DFT results

| crystal | symmetry | method | result |
|---|---|---|---|
| C4H10O6Zn | C2/c | r2SCAN+SOC | valence-band spin splitting 0.00 meV; spin-splitting parameter α of the valence band 0.00 eV Å; CB spin splitting 0.00 meV; conduction-band spin-splitting coefficient α 0.00 eV Å |
| C4H2CsN3O4 | P2_1/c | r2SCAN+SOC | valence-band spin splitting 0.00 meV; spin-splitting parameter α of the valence band 0.00 eV Å; CB spin splitting 0.00 meV; conduction-band spin-splitting coefficient α 0.00 eV Å |
| AgPbCl3 | Cm | r2SCAN+SOC | valence-band spin splitting 28 meV; CB spin splitting 340 meV |
| Na6O(SO4)2 | Fm-3m | r2SCAN+SOC | valence-band spin splitting 0.00 meV; spin-splitting parameter α of the valence band 0.00 eV Å; CB spin splitting 0.00 meV; conduction-band spin-splitting coefficient α 0.00 eV Å |
| Cs2Ca3F8 | C2/m | r2SCAN+SOC | valence-band spin splitting 0.00 meV; spin-splitting parameter α of the valence band 0.00 eV Å; CB spin splitting 0.00 meV; conduction-band spin-splitting coefficient α 0.00 eV Å |
| Sr2NCl | R-3m | r2SCAN+SOC | valence-band spin splitting 0.00 meV; spin-splitting parameter α of the valence band 0.00 eV Å; CB spin splitting 0.00 meV; conduction-band spin-splitting coefficient α 0.00 eV Å |
| ZnP4 | P41212 | r2SCAN+SOC | valence-band spin splitting 7 meV; CB spin splitting 4 meV |
| Tl3Y2ScTe6 | C2/m | r2SCAN+SOC | valence-band spin splitting 0.00 meV; spin-splitting parameter α of the valence band 0.00 eV Å; CB spin splitting 0.00 meV; conduction-band spin-splitting coefficient α 0.00 eV Å |
| CuMgScSe3 | P2_1/m | r2SCAN+SOC | valence-band spin splitting 0.00 meV; spin-splitting parameter α of the valence band 0.00 eV Å; CB spin splitting 0.00 meV; conduction-band spin-splitting coefficient α 0.00 eV Å |
| Cs2KTlF6 | C2/m | r2SCAN+SOC | valence-band spin splitting 0.00 meV; spin-splitting parameter α of the valence band 0.00 eV Å; CB spin splitting 0.00 meV; conduction-band spin-splitting coefficient α 0.00 eV Å |
| C3H2KN5O5 | P2_1/c | r2SCAN+SOC | valence-band spin splitting 0.00 meV; spin-splitting parameter α of the valence band 0.00 eV Å; CB spin splitting 0.00 meV; conduction-band spin-splitting coefficient α 0.00 eV Å |
| Ca2AlSbO6 | P2_1/c | r2SCAN+SOC | valence-band spin splitting 0.00 meV; spin-splitting parameter α of the valence band 0.00 eV Å; CB spin splitting 0.00 meV; conduction-band spin-splitting coefficient α 0.00 eV Å |
| PtSe2Br6 | P-1 | r2SCAN+SOC | valence-band spin splitting 0.00 meV; spin-splitting parameter α of the valence band 0.00 eV Å; CB spin splitting 0.00 meV; conduction-band spin-splitting coefficient α 0.00 eV Å |
| C11H10N2O4 | P-1 | r2SCAN+SOC | valence-band spin splitting 0.00 meV; spin-splitting parameter α of the valence band 0.00 eV Å; CB spin splitting 0.00 meV; conduction-band spin-splitting coefficient α 0.00 eV Å |
| Tl(H2)(SeH) | P2_1/c | r2SCAN+SOC | valence-band spin splitting 0.00 meV; spin-splitting parameter α of the valence band 0.00 eV Å; CB spin splitting 0.00 meV; conduction-band spin-splitting coefficient α 0.00 eV Å |
| C24H10N2Na2O18Zn4 | C2/m | r2SCAN+SOC | valence-band spin splitting 0.00 meV; spin-splitting parameter α of the valence band 0.00 eV Å; CB spin splitting 0.00 meV; conduction-band spin-splitting coefficient α 0.00 eV Å |